iridium (Ir) (space group Fm-3m), Pt on Ir's site at the 1/2⟨110⟩ edge dislocation, dislocation with b = 1/2⟨110⟩ lying along ⟨112⟩ in the (111) slip plane, defect–image distance 9.4 Å along the line
functional: r²SCAN on PBEsol geometries
remark: this method missed its lab check in other metals
defect–dislocation interaction energy, with attraction counted as positive: 0.39 eV